W2N (fcc metal with ordered N in half of its octahedral holes)(001) / fcc Ir(111) junction, stacking from bottom to top, 5:15 coincidence cell, strain ≤ 2.1%, close-packed rows rotated by 4° from one crystal to the next
functional: RPBE
remark: the same calculation in r2SCAN missed its lab check; an idealized interface; a lower structure may exist
work of adhesion (between the lower W2N and the upper Ir): 3.70 J/m²

a-HfO₂/a-SiO₂ interface with a nearby oxygen vacancy, in the amorphous HfO₂, 0.3 Å away from interface 1
functional: HISS
remark: one site in one model; a lower structure may be missing; the same calculation in HSE06 missed its lab check
transition level above valence band of amorphous HfO2 (+2/0): 3.73 eV

an extra Mg atom in hydrogenated amorphous silicon carbonitride (SiCN:H) with 39% H, charge +1, Fermi level at mid-gap, mean over cells' lowest sites
functional: r²SCAN
remark: not checked against measurements; the glass is a bond-switching model; charge or spin leaves the guest in some cells; the glass settled further in some cells
solution energy (against bulk Mg): 1.22 eV
solution energy (against a free Mg atom): -0.49 eV

amorphous-phase Ga₂O₃, O atom (bonded to 3 Ga at 1.85 to 2.03 Å), pristine structure from quench run 3
functional: HSE06 on r2SCAN geometries
remark: such values missed their lab check; a learned potential made the glass
quadrupole coupling C_Q of ¹⁷O: 5.39 MHz

substitution of HO₂⁻ for H₂O in aqueous [In(H₂O)₆]³⁺ to form [In(HO₂)(H₂O)₅]²⁺, ligand, in any protonation state: peroxide
functional: r2SCAN-D4/SMD//B3LYP-D4 with 12 explicit outer waters
remark: the same calculation in ωB97M-V/SMD missed its lab check; the method's mean absolute error on like measurements is 1.9 log units
log10 of the binding constant at 25 °C: 6.5

amorphous In2O3, O atom (bonded to 3 In; 3.08 Å from the defect) (the lower in coupling of 2 such) at an O vacancy holding one H (charge -1; as H on metal; the missing O was bonded to 3 In; nearest metals In at 2.1 Å, In at 2.4 Å, In at 2.5 Å, In at 3.2 Å and In at 3.6 Å)
functional: r²SCAN
remark: such values missed their lab check; a learned potential made the glass; it may ionize in a larger cell; metals trap two of the electrons, and in HSE06 such forms are almost never as stable as charge +1; includes a lasting rearrangement of the glass
quadrupole coupling C_Q of ¹⁷O: 3.53 MHz
field-gradient asymmetry η: 0.22

reaction Rh(C2H4)2(acac)* → Rh(CH3C(O)CHC(CH2)O)(C2H4)2* + H* on Rh(111), acac: acetylacetonate
functional: RPBE//rev-vdW-DF2
remark: this method puts whole depositions too far uphill
reaction energy (each species adsorbed separately): -0.20 eV

gaseous Hf(NCO)2, name: bis(isocyanato)hafnium
functional: ωB97M-V//ωB97X-D3(BJ)
Hf 6s share of the orbital emptied by vertical ionization: 63 %
Hf 5d share of the orbital emptied by vertical ionization: 32 %
root-mean-square radius of the orbital emptied by vertical ionization: 1.8 Å

H-covered Ge(110) surface, apart from the reacting sites, reaction SiHCl3(g) → SiCl3* + H* (dissociative adsorption) at two bonded surface atoms (bare Ge and bare Ge), surface cell area 1.36 nm²
functional: r2SCAN+rVV10
zero-point correction to the activation barrier (from the adsorbed state): -0.04 eV
zero-point correction to the transition-state energy (relative to the separated reactants): -0.03 eV
zero-point correction to the adsorption energy before reaction: 0.01 eV
zero-point correction to the reaction energy (from the separated reactants to the product): 0.01 eV

2H-WSe₂, (Va_Se–O_Se) defect complex, 2H polytype, at the measured lattice, charge 0, atom: O with 3 W at 2.05 Å, part of the defect
functional: r2SCAN ΔSCF
remark: such values missed their lab check
core-level O 1s binding-energy shift (relative to O on Se's site at charge 0): -0.01 eV
initial-state part of the O 1s shift (relative to O on Se's site at charge 0): -0.02 eV
final-state (screening) part of the O 1s shift (relative to O on Se's site at charge 0): 0.01 eV

YAl (space group Pm-3m), r2SCAN structure
functional: GGA-PBEsol
ballistic conductance per area (across the (001) plane): 0.335 ×10¹⁵ S/m²
ballistic conductance per area (across the (110) plane): 0.345 ×10¹⁵ S/m²
ballistic conductance per area (across the (111) plane): 0.341 ×10¹⁵ S/m²

electron-impact cleavage of gaseous [AlF₃]2 into the monomer cation AlF₃⁺, a neutral AlF₃ monomer and 2 outgoing electrons
functional: B2GP-PLYP-D3(BJ)//ωB97X-D3(BJ)
remark: not checked against measurements
thermochemical threshold energy at 0 K: 16.49 eV